DFT results

formula  space group  theory  remark  ΔH_f [eV per atom]  experiment
Ca2AsP3N8  P1, #1  BEEF-vdW  -  -0.56  -
MoWC2  Pmm2, #25  DFT-LDA  -  -0.23  -
Al6InSb3As4  C2/m, #12  DFT (r2SCAN)  -  -0.12  -
millerite (NiS)  R3m, #160  DFT (PBEsol)  -  -0.47  formation enthalpy = -82 kJ/mol (millerite, 298.15 K)
In3Se2S2  C2/m, #12  DFT-LDA  doubtful: it includes the strain energy of another functional's geometry  -0.56  -
Li2RhO2F  P-3m1  WC  doubtful: it includes the strain energy of another functional's geometry  -1.78  -
Sn4SiGe5  R3m, #160  PET-OMAD-S (machine-learned potential)  -  0.08  -
Cd7S4TeSe2  Cm, #8  DFT (r2SCAN)  -  -0.76  -
Ge2MgSe2Te  Immm, #71  DFT (r2SCAN)  -  -0.44  -
NiNa2Sr2O2Se2  I4/mmm, #139  DFT (PBEsol)  -  -1.52  -
ScK2RbBr6  R3, #146  hybrid DFT (HSE06)  -  -1.97  -
CdPt5P  P4/mmm, #123  DFT (PBEsol)  -  -0.37  -
La2Ag2SiAl  P3m1, #156  DFT (PBEsol)  -  -0.44  -
Ra4As3PH4  R3m, #160  DFT (PBEsol)  -  -0.65  -
RuGeSi  P-62m, #189  PET-OMat-S (machine-learned potential)  -  0.02  -
ZnCuPt2  Pmm2, #25  hybrid DFT (HSE06)  doubtful: it includes the strain energy of another functional's geometry  -0.38  -